Calculated properties

| formula | symmetry | case | theory | remark | result |
|---|---|---|---|---|---|
| Ir₂K₃O₆ | #148 | Na replacing K (Na_K), substitution level 1/12 | r²SCAN50+SOC | doubtful: the cells may be in different spin or electronic states, so their differences needn't come from the stated change | calculated widest band gap in the vicinity of the Fermi level 2.688 eV; calculated HOMO-LUMO gap 2.688 eV |
| SnPtSe4 | P-3m1 | - | DFT-LDA | - | DOS within ~0.4 eV of EF 0.218 states/eV per atom |
| Zn₃Mg₂SSe₄ | #8 | - | PET-OMat-S (machine-learned potential) | - | lowest zone-center optical phonon frequency (negative if imaginary) 48.19 cm⁻¹ |
| AuTi₄C₂As | #187 | neutral As on the Au site (As_Au), 32-atom supercell, elemental reference states | DFT (PBEsol) | - | formation energy -0.70 eV |
| Zn₄Th(100) surface | #139 | slab thickness = 6.3 Å | r²SCAN+SOC | - | E_surf 1.48 J/m2 |
| BaSrCuSi2O7 | P21 | - | r²SCAN+D4 | - | largest atomic spin magnetic moment 0.702 μB; enthalpy of mixing ΔH_mix from the P4̄21m end members Ba₂CuSi₂O₇ and Sr₂CuSi₂O₇ -1.123 meV per atom |
| MoRbTeO₆(112̄0) surface | #149 | slab thickness = 10.7 Å | DFT (r2SCAN) | - | electron affinity 4.64 eV |
| Mo₃WS₄Te₄ | #25 | neutral Mo on the Te site (Mo_Te) (next to 3 Mo), 24-atom simulation cell | hybrid DFT (HSE06) | - | M_tot per cell 2 μB; largest atomic spin magnetic moment 2.002 μB |
| CuF₃ | - | freestanding sheet | rMS-RPBEl | - | electron affinity 8.04 eV |
| tau4-Al₃FeSi₂ | #60 | Ga replacing Al (Ga_Al) (10-fold site), substitution level 1/12 | DFT (PBEsol) | - | substitution energy E_sub 0.21 eV |
| AlCo₂YC | #63 | - | hybrid DFT (HSE06) | - | calculated band gap 0.00 eV |
| Al₆AgNiTi₄ | #44 | neutral Ag on the Ti site (Ag_Ti) (next to 8 Al, 2 Ni and 2 Ti), 24-atom simulation cell | r²SCAN+rVV10 | - | DOS within ~0.4 eV of EF 0.653 states/eV per atom |
| InK₆Te₄Cl | #186 | I replacing Te (I_Te) (4-fold site), substitution level 1/8 | DFT (r2SCAN) | - | substitution energy E_sub 0.29 eV |
| AgCuNa₄Cl₆ | #65 | - | MACE-MPA-0 (machine-learned potential) | doubtful: the cell and its end members may not have kept one structure | enthalpy of mixing ΔH_mix from the I4/mmm end members Na₂AgCl₃ and Na₂CuCl₃ -1.572 meV per atom |
| AuCs₅AsP | #160 | - | DFT (r2SCAN) | - | V/N 39.3 Å^3/atom |
| Pt₂IrB₂ | #12 | - | DFT (r2SCAN) | - | formation energy per atom -0.20 eV/atom |